When C36H36N2Si2 [P-1] is calculated with r2SCAN+rVV10, the shear modulus μ is 3.7 GPa, the Young modulus is 10.0 GPa, the negative ratio of transverse to axial strain is 0.36, the crystal density is 1.23 g/cm3, the bulk modulus is 10.1 GPa and the universal anisotropy is 6.1.